Simulation summary

BaCaPd$_{4}$Si$_{4}$ in P4/mmm was studied in r2SCAN meta-GGA, where its bulk elastic modulus equals 71 GPa.